Calculated properties

We ran r²SCAN on the Al_Cu-H_i pair in copper (Fm-3m, cubic) (108-atom host supercell) (remark: not checked against measurements) and found that its binding energy of the lowest-energy configuration found (positive = attractive) is 0.003 eV.

When the defect pair of interstitial hydrogen and off-center fluorine substituting for aluminum in aluminum (Fm-3m, cubic) (supercell of 108 sites, d(F–H) = 3.05 Å, no host neighbors in common, CN(F–Al) = 3, CN(H–Al) = 3) is calculated with RPBE on rescaled r²SCAN geometries (remark: not checked against measurements; takes r2SCAN's k-mesh correction, which is too large for this functional; may include binding to the vacancy beside F; the interaction reaches far, so further shells and periodic images may matter), the E<sub>b</sub> (positive if bound) is 0.350 eV.

When the Ti-N pair (Ti on Ir's site and interstitial N) in Ir (Fm-3m) (108-site supercell, 3.22 Å apart, sharing 2 host neighbours, N beside 4 Ir) is calculated with r²SCAN (remark: not checked against measurements), the E<sub>b</sub> (positive if bound) is -0.016 eV.

When 1H-WSe<sub>2</sub> monolayer, free-standing, with two side-by-side Se vacancies in the upper Se plane and one Au atom is calculated with HSE06+rVV10 on r²SCAN+rVV10 geometries (remark: the same calculation in r2SCAN+rVV10 missed its lab check), the binding energy at the most stable site, relative to the free atom (positive = bound) is 3.31 eV, the E<sub>TS</sub> (through-sheet penetration, free atom = 0) is 1.45 eV, the energy of the most strongly bound site measured from the adatom state on the pristine sheet is -2.50 eV and the transition-state energy of through-layer migration, adatom on the pristine layer as reference is 2.26 eV.

When lone yttrium atom on a free-standing one-layer 1H-MoS<sub>2</sub> membrane with a small pore of two neighbouring missing S columns is calculated with HSE06+rVV10 on r²SCAN+rVV10 geometries (remark: the same calculation in r2SCAN+rVV10 missed its lab check; a lower state that displaces an atom of the sheet isn't counted), the binding energy at the most stable site, relative to the free atom (positive = bound) is 6.56 eV and the energy of the most strongly bound site measured from the adatom state on the pristine sheet is -3.97 eV.

We ran HSE06+rVV10 on r²SCAN+rVV10 geometries on one Mo atom on free-standing pristine graphene, at 6% biaxial tension (remark: the same calculation in r2SCAN+rVV10 missed its lab check) and found that its binding energy at the most stable site, relative to the free atom (positive = bound) is 0.93 eV and its E<sub>TS</sub> (through-sheet penetration, free atom = 0) is 2.47 eV.

We ran RPBE on rev-vdW-DF2 geometries on lone copper atom on a free-standing one-layer 1H-TaS<sub>2</sub> membrane with one missing S atom in the top face (remark: the same calculation in r2SCAN+rVV10 missed its lab check) and found that its binding energy at the most stable site, relative to the free atom (positive = bound) is 2.50 eV, its E<sub>TS</sub> (through-sheet penetration, free atom = 0) is 0.28 eV, its energy of the most strongly bound site measured from the adatom state on the pristine sheet is -0.04 eV and its transition-state energy of through-layer migration, adatom on the pristine layer as reference is 2.73 eV.

When the Ga-In pair (Ga on Ag's site and In on Ag's site) in Ag (Fm-3m) (108-site supercell) is calculated with PBEsol on rescaled r²SCAN geometries (remark: the same calculation in r2SCAN missed its lab check on indium's pairs in Cu and Ag), the binding energy of the lowest-energy configuration found (positive = attractive) is -0.019 eV.